Simulation summary

InP (space group F-43m, No. 216), In knock-on, E_recoil = 15.7 eV, single run, T = 0 K, N = 144 atoms, CN = 4 (P), PKA direction [0.27 -0.77 1], 48° off the PKA→P bond vector, impact parameter b = 1.0 Å to In 4.0 Å ahead
functional: r2SCAN molecular dynamics
number of In lattice sites left unoccupied: 1
number of P lattice sites left unoccupied: 0.00
number of displaced atoms remaining (interstitial, off-site or antisite): 1
number of atoms that replaced another atom of the same element: 0.00
final PKA displacement: 5.0 Å